Calculated properties

CsK2OCl (P4/mmm) / r2SCAN+rVV10 shifted to the HSE06 gap / index of refraction at 589 nm for light polarized perpendicular to the c-axis: 1.69 / refractive index n_c at 589 nm: 1.70